{"compound": "Y4Ni3Cu", "space_group": "Pmm2", "method": "r²SCAN", "ρλ along the worst axis [×10⁻¹⁶ Ω m²]": 34.8}
{"compound": "KO8S2V", "space_group": "No. 12", "method": "HSE06", "calculated direct gap Eg^dir [eV]": 3.25}
{"compound": "Au2CaZn6", "space_group": "No. 123", "method": "r²SCAN", "G [GPa]": 26.7, "Young's modulus (Y) [GPa]": 72.6, "negative ratio of transverse to axial strain": 0.36, "density [g/cm³]": 8.82, "bulk modulus −V(∂P/∂V) [GPa]": 83.2, "elastic anisotropy (universal index)": 1.4}
{"compound": "Zr5Cr", "space_group": "C2/m", "method": "r²SCAN", "atomic volume [Å³ per atom]": 22.1}